First-principles data

## Hg2PCl (P3m1)
PET-MAD-S 1.6 (machine-learned potential) results
volume: 28.4 Å³/atom

## orthorhombic PbSrHfSnO$_6$ (Pmmm), P = 6 GPa
SCAN results
mean electron mass: 0.52 m_e